Crystal  Case  Method  Remark  Transition level above valence band of orthorhombic HfO2 (+2/+1) [eV]
O vacancy near the interface of orthorhombic HfO2(100) on amorphous Al2O3  depth 2.8 Å in o-HfO2 (from interface 2), 4-fold Hf-coordinated site  TASK  one site in one model; a metastable level in HSE06; a nearby site is lower; a lower state of another sort isn't counted; the same calculation in HSE06 missed its lab check  3.38